DFT results

We ran r²SCAN on a complex of barium at the hafnium position and tungsten at the hafnium position in m-HfO$_{2}$ (net charge 0 e) and found that its Bader partial charge q on one oxygen atom lying 3.1 Å from the defect center is -1.25 e, its Bader partial charge q on one oxygen atom lying 3.3 Å from the defect center is -1.28 e, its Bader partial charge q on one oxygen atom lying 3.4 Å from the defect center is -1.35 e, its mean Bader charge per atom for 2 O atoms lying 3.7 Å from the defect center is -1.29 e, its Bader partial charge q on one oxygen atom lying 3.8 Å from the defect center is -1.33 e and its Bader partial charge q on one oxygen atom lying 4.2 Å from the defect center is -1.34 e.
We ran r²SCAN on a complex of lanthanum at the zirconium position and a hydrogen interstitial defect in zircon-type ZrSiO$_{4}$ (net charge 0 e) and found that its Bader partial charge q on one oxygen atom lying 1.3 Å from the defect center is -1.49 e, its Bader partial charge q on one oxygen atom lying 1.9 Å from the defect center is -1.50 e, its Bader partial charge q on one silicon atom lying 2.3 Å from the defect center is 3.18 e, its mean Bader charge per atom for 2 O atoms lying 2.3 Å from the defect center is -1.50 e, its Bader partial charge q on one silicon atom lying 2.9 Å from the defect center is 3.18 e and its mean Bader charge per atom for 2 O atoms lying 3.0 Å from the defect center is -1.50 e.
We ran r2SCAN on r2SCAN+rVV10 geometries on a surface O atom (bonded to Si, and to Zr of the adsorbate; 0.2 Å above the adsorbate-free surface's top heavy atom) beside the adsorbed product of the step O-Zr(MeCp)2(OMe)* + O3 → O-Zr(MeCp)(OMe)(MeCpO3)* (earlier: Zr(MeCp)2Me(OMe) binds at O-H and loses Me as CH4) on α-cristobalite SiO2(101) with 4.9 single silanols per nm² (coverage 0.61 per nm²) (remark: the product may have lower forms) and found that its ground-state Bader charge of O is -1.46 e and its Q$_{Bader}$ of O (final state, incl. core-hole charge) is -0.83 e.
We ran r2SCAN on r2SCAN+rVV10 geometries on an O atom (bonded to C and Ti; one of 2 alike) of intact adsorbed Ti(OiPr)4 on pristine (0001) facet of β-phase Si$_{3}$N$_{4}$ (at a coverage of 0.67/nm²) (remark: the surface is metastable, as it has a lower form) and found that its ground-state Bader charge of O is -1.14 e, its Q$_{Bader}$ of O (final state, incl. core-hole charge) is -0.70 e, its core-hole-induced increase in the adsorbate's Bader electron count (overestimates CT) is 0.26 and its spread of initial-state O 1s binding-energy shifts over like sites (maximum minus minimum) is 0.30 eV.
We ran r2SCAN on r2SCAN+rVV10 geometries on an O atom (bonded to C and Si; one of 3 alike) of intact adsorbed (3-aminopropyl)triethoxysilane on bare Cu(111) (coverage 0.67 per nm²) and found that its ground-state Bader charge of O is -1.40 e and its spread of initial-state O 1s binding-energy shifts over like sites (maximum minus minimum) is 0.15 eV.
We ran r2SCAN on r2SCAN+rVV10 geometries on an O atom (bonded to H and C, and to Pt of the surface) of intact adsorbed MeOH on bare Pt(111) surface (at a coverage of 0.94/nm²) and found that its ground-state Bader charge of O is -1.13 e, its Q$_{Bader}$ of O (final state, incl. core-hole charge) is -0.79 e and its core-hole-induced increase in the adsorbate's Bader electron count (overestimates CT) is 0.37.
When a complex of lanthanum at the hafnium position and tantalum at the hafnium position in HfZrO$_{4}$ [Pc, No. 7] (polar orthorhombic phase, Hf and Zr in alternate (001) planes, charge -2, atom: O with 1 Ta at 2.06 Å, 2 Zr at 2.09 to 2.33 Å, 1 La at 2.29 Å and 2 O at 2.36 to 2.40 Å, 2.1 Å from the defect) is calculated with r²SCAN (remark: the ground state's spin is unsure), the ground-state Bader charge of O is -1.31 e and the defect-induced change in the Bader charge on oxygen is 0.01 e.
We ran r2SCAN on r2SCAN+rVV10 geometries on an O atom (in a molecule with no bond to the surface; bonded to C; one of 3 alike) of intact adsorbed tricarbonyl(1,3-cyclohexadiene)ruthenium on (0001)-oriented α-Al$_{2}$O$_{3}$ with its surface hydroxylated to 15.3 bridging OH per nm² (at a coverage of 0.73/nm²) and found that its ground-state Bader charge of O is -1.16 e, its Q$_{Bader}$ of O (final state, incl. core-hole charge) is -0.70 e, its core-hole-induced increase in the adsorbate's Bader electron count (overestimates CT) is 0.06 and its spread of initial-state O 1s binding-energy shifts over like sites (maximum minus minimum) is 0.05 eV.
We ran r2SCAN on r2SCAN+rVV10 geometries on a surface O atom (bonded to 3 Zr, and to O of the adsorbate; 0.6 Å below the adsorbate-free surface's top heavy atom) beside adsorbed atomic O on bare monoclinic ZrO2(-111) (coverage 0.75 per nm²) (remark: less sure, as electrons probably drifted into a level that the hole pulls down) and found that its Q$_{Bader}$ of O (final state, incl. core-hole charge) is -0.46 e.
We ran r2SCAN on r2SCAN+rVV10 geometries on an O atom (in O4Ru; bonded to Ru, and to Ga of the surface) of reacted RuO4 (split into O3Ru (on Ga and N) and O (on Ga)) on bare (10$\bar{1}$0) face of GaN (at a coverage of 1.01/nm²) (remark: other products may be lower) and found that its ground-state Bader charge of O is -0.89 e.
When an O atom (bonded to C; O-C 1.19 Å; one of 2 alike) of intact adsorbed dicobalt hexacarbonyl tert-butylacetylene on bare NiSi(010), in the setting Pnma, whose b is the shortest axis (coverage 0.44 per nm²) is calculated with r2SCAN on r2SCAN+rVV10 geometries (remark: the thin slab distorts; the surface is metastable, as it has a lower form; partly dissociated, with a bond stretched by over 18%; a bond of the surface opens), the ground-state Bader charge of O is -1.13 e, the Q$_{Bader}$ of O (final state, incl. core-hole charge) is -0.74 e, the core-hole-induced increase in the adsorbate's Bader electron count (overestimates CT) is 0.85 and the spread of initial-state O 1s binding-energy shifts over like sites (maximum minus minimum) is 0.39 eV.
We ran r²SCAN on one oxygen atom introduced into the amorphous Ru$_{80}$P$_{20}$ structure (single-cell value, site of lowest energy, neighbors Ru (1.99 Å), Ru (2.02 Å), Ru (2.03 Å), Ru (2.08 Å)) (remark: a learned potential made the glass) and found that its Bader charge on O is -0.97 e, its approximate partial molar volume of oxygen (per atom) is 7.2 Å^3 and its largest displacement of any host atom (here Ru) is 0.53 Å.
We ran r²SCAN on an O atom (bonded to 2 Ti at 1.94 to 2.07 Å and 1 Zr at 2.01 Å; 2.7 Å from the defect's centre; 1.7 Å into the monoclinic ZrO2(010) from the electrode's outer plane) at F on O's site (2.0 Å into the monoclinic ZrO2(010) from the electrode's outer plane) in a stack of TiN(001)/m-ZrO$_{2}$(010)/TiN(001) (+5.5 O/nm²) (remark: one small model of the interface) and found that its ground-state Bader charge of O is -1.18 e and its increase in electron population on the core-hole atom from states within about 1 eV of the Fermi energy is 0.00.
We ran r²SCAN on an O atom (bonded to 4 Hf at 2.12 to 2.21 Å; 2.6 Å from the defect's centre; 4.6 Å into the monoclinic HfO2(001) from the electrode's outer plane) at an O vacancy (2.0 Å into the monoclinic HfO2(001) from the electrode's outer plane) in a stack of (001)-oriented monoclinic HfO$_{2}$ between (001)-oriented TaN electrodes (remark: one small model of the interface; the stack has a lower, rebuilt form; atoms move off their sites) and found that its ground-state Bader charge of O is -1.39 e and its increase in electron population on the core-hole atom from states within about 1 eV of the Fermi energy is 0.00.
We ran r²SCAN on a complex of phosphorus at the silicon position and silicon on the hafnium site in hafnon (HfSiO$_{4}$) (net charge -1 e) and found that its Bader partial charge q on one oxygen atom lying 0.8 Å from the defect center is -1.47 e, its Bader partial charge q on one silicon atom lying 2.0 Å from the defect center is 1.75 e, its Bader partial charge q on one oxygen atom lying 2.4 Å from the defect center is -1.48 e, its Bader partial charge q on one oxygen atom lying 2.6 Å from the defect center is -1.47 e, its Bader partial charge q on one silicon atom lying 2.8 Å from the defect center is 3.19 e and its Bader charge of one O atom 2.8 Å from the defect center (lower value of the 2 types at that distance) is -1.58 e.
When a surface O atom (bonded to Zn, and to Mo of the adsorbate; 0.9 Å above the adsorbate-free surface's top heavy atom) beside intact adsorbed MoF6 on fluorinated ZnO(10$\bar{1}$0) surface of wurtzite, 11.9 F per nm² (at a coverage of 0.75/nm²) is calculated with r2SCAN on r2SCAN+rVV10 geometries (remark: the surface is metastable, as it has a lower form; partly dissociated, with a bond stretched by over 18%; at best metastable, as a reacted form is lower; a bond of the surface opens), the ground-state Bader charge of O is -0.79 e.
We ran r²SCAN on an O atom (bonded to 1 H at 0.97 Å, 1 Ti at 2.06 Å and 1 Ta at 2.13 Å; bonded to the added H; 2.0 Å into the amorphous Ta2O5 from the electrode's outer plane) at interstitial H (2.4 Å into the amorphous Ta2O5 from the electrode's outer plane) in a stack of TiN(001)/a-Ta$_{2}$O$_{5}$/TiN(001) MIM structure with 5.2 added oxygen atoms per nm² (remark: one small model of the interface) and found that its ground-state Bader charge of O is -1.25 e and its increase in electron population on the core-hole atom from states within about 1 eV of the Fermi energy is 0.00.
We ran r²SCAN on an extra O atom in amorphous Ni50Ta50 (in one cell, at the most stable site, with nearby atoms Ta 2.05, Ta 2.06, Ta 2.06, Ta 2.07 Å away) (remark: a learned potential made the glass) and found that its Bader charge on O is -1.33 e, its approximate partial molar volume of oxygen (per atom) is 6.8 Å^3 and its largest displacement of any host atom (here Ta) is 0.27 Å.
When a complex of germanium at the lanthanum position and zirconium at the lanthanum position in hexagonal La$_{2}$O$_{3}$ (net charge -2 e) is calculated with r²SCAN, the mean Bader charge per atom for 2 O atoms lying 1.8 Å from the defect center is -1.35 e, the mean Bader charge per atom for 2 La atoms lying 3.0 Å from the defect center is 2.02 e, the Bader partial charge q on one oxygen atom lying 3.1 Å from the defect center is -1.37 e, the Bader partial charge q on one oxygen atom lying 3.2 Å from the defect center is -1.37 e, the mean Bader charge per atom for 2 O atoms lying 3.3 Å from the defect center is -1.35 e and the Bader partial charge q on one oxygen atom lying 3.8 Å from the defect center is -1.41 e.
We ran r2SCAN on r2SCAN+rVV10 geometries on a surface O atom (bonded to H and Al, and to In of the adsorbate; donating an H bond to O; level with the adsorbate-free surface's top heavy atom) beside the adsorbed product of the step O-H* + InMe3 → O-InMe2* + CH4 on AlN(10-10), with one OH on each top Al and one H on each top N (coverage 1.08 per nm²) (remark: the surface is metastable, as it has a lower form; the product may have lower forms) and found that its ground-state Bader charge of O is -1.47 e and its Q$_{Bader}$ of O (final state, incl. core-hole charge) is -0.89 e.
We ran r2SCAN on r2SCAN+rVV10 geometries on an O atom (in a molecule with no bond to the surface; bonded to C; accepting 2 H bonds from O) of intact adsorbed benzaldehyde on OH/H-terminated Si(100)-(2×1) (one of each per dimer, all OH on the same side of the dimer row) (at a coverage of 0.85/nm²) (remark: the surface is metastable, as it has a lower form; at best metastable, as a reacted form is lower) and found that its ground-state Bader charge of O is -1.18 e.
We ran r2SCAN on r2SCAN+rVV10 geometries on an O atom (bonded to C; one of 2 alike) of intact adsorbed dicobalt hexacarbonyl tert-butylacetylene on bare (001) surface of C54-TiSi$_{2}$ (at a coverage of 0.64/nm²) (remark: the thin slab distorts; the surface is metastable, as it has a lower form; partly dissociated, with a bond stretched by over 18%; a charge-transfer final state, so the main line may lie higher) and found that its Q$_{Bader}$ of O (final state, incl. core-hole charge) is -0.72 e and its core-hole-induced increase in the adsorbate's Bader electron count (overestimates CT) is 0.92.
We ran r²SCAN on a complex of aluminum at the gallium position and zinc at the gallium position in beta-Ga$_{2}$O$_{3}$ [C2/m, No. 12] (charge -1, on the Ga site with 6 O at 1.94 to 2.07 Å, atom: O with 1 Ga at 1.81 Å, 1 Al at 1.84 Å and 1 Zn at 2.03 Å, 1.8 Å from the defect) and found that its ground-state Bader charge of O is -1.41 e and its defect-induced change in the Bader charge on oxygen is -0.11 e.
When an O atom (bonded to O and 3 Ti of the surface) of adsorbed atomic O on hydroxylated anatase TiO$_{2}$(001) surface (4.7 terminal OH/nm²) (at a coverage of 0.78/nm²) is calculated with r2SCAN on r2SCAN+rVV10 geometries (remark: the real surface's full reconstruction is left out; a bond of the surface opens), the ground-state Bader charge of O is -0.67 e.